DFT results

In4S3Se3 [Pm, #6], isolated sheet, 2L by HSE06+D3(BJ) (remark: doubtful: the gap is so narrow that the bands may be crossed or inverted) => calculated energy gap 0.06 eV